r2SCAN on r2SCAN+rVV10 geometries gives intact adsorbed HfCp2Cl2 on bare Ru(0001) surface (at a coverage of 0.99/nm²) (remark: at best metastable, as a reacted form is lower) a Φ (with adsorbate) of 3.36 eV.

r2SCAN on r2SCAN+rVV10 geometries gives reacted H2O2 (split into 2 × OH (on Ti)) on TiN(111), with a full layer of O in the places of the next N, and H on one O in three (coverage 1.08 per nm²) (remark: an idealized termination; other products may be lower) a Φ (with adsorbate) of 3.43 eV.